Hf3ZrSi4S4 (space group I4mm)
functional: B3LYP
remark: doubtful: it includes the strain energy of another functional's geometry
enthalpy of mixing ΔH$_{mix}$ from the P4/nmm end members ZrSiS and HfSiS: 1.756 meV per atom